Calculations on Y4AsTe3 (Cmmm) with r²SCAN+rVV10 yield a magnetization M of 0.0 μB/atom.
Calculations on Ba2Zr5O9 (P4/mmm) with r²SCAN yield a magnetization M of 0.0 μB/atom.
With OFR2, we obtain for Mg4Cu (I4/m) a magnetization M of 0.0 μB/atom.
Calculations on Hg8Cd23OsTe32 (P222) with r²SCAN+rVV10 yield a magnetization M of 0.0 μB/atom.
Calculations on Cu4TiTe4 (I-42m) with r²SCAN yield a magnetization M of 0.0 μB/atom.
Calculations on Gd2MgPtO6 (P21/c) with r²SCAN yield a magnetization M of 0.0 μB/atom.
With HSE, we obtain for CdAsP (Pna21) a magnetization M of 0.0 μB/atom.
With r²SCAN+rVV10, we obtain for Ga4SnBi2Te (I-42m) a magnetization M of 0.0 μB/atom.
With r²SCAN, we obtain for Sc2Ni5B4 (C2/m) a magnetization M of 0.0 μB/atom.
Calculations on AuIn15Ga16Sb32 (I-4m2) with r²SCAN+rVV10 yield a magnetization M of 0.0 μB/atom.
With r²SCANh, we obtain for AgAuTeS3 (P21/m) a magnetization M of 0.0 μB/atom.
Calculations on Ti2In2N (P-3m1) with r²SCAN+rVV10 yield a magnetization M of 0.0 μB/atom.